Formula & Method & Remark & Adatom binding energy relative to the free atom (negative = bound) [eV] \\
\hline
single Pb adatom on the adsorbate-free Ti-terminated TiN(111) face & rev-vdW-DF2 & the same calculation in r2SCAN+rVV10 missed its lab check on metal adatoms & -4.182 \\
single Co atom adsorbed on clean InAs(110) & HSE06+D3(BJ)//r2SCAN+rVV10 & the same calculation in r2SCAN+rVV10 missed its lab check on metal adatoms; the adatom is metastable, as it's lower once it enters or rearranges the surface; it lies within the top layers, so is no ordinary adatom & -1.987 \\
isolated Cu adatom on Al(111) with 25% Zr in the top layer & PBEsol & the same calculation in r2SCAN+rVV10 missed its lab check on metal adatoms; the adatom is metastable, as it's lower once it enters or rearranges the surface; the added element's arrangement is assumed & -3.071 \\
a single C adatom on Ta(100) & RPBE & not checked against measurements & -8.983 \\
single Al atom adsorbed on Ir(110) & PBEsol & the same calculation in r2SCAN+rVV10 missed its lab check on metal adatoms & -5.776 \\
a single F adatom on bare rutile TiO2(110) & rev-vdW-DF2 & not checked against measurements; depends on the slab's thickness & -2.918 \\
a single Sn adatom on bare Si(100), with buckled dimers (p(2×2)) & r2SCAN+rVV10 & this method missed its lab check on metal adatoms & -3.484 \\
single Mn atom adsorbed on V(110) & RPBE & the same calculation in r2SCAN+rVV10 missed its lab check on metal adatoms; functionals disagree on its spin; the slab's magnetism may be an artefact & -2.983 \\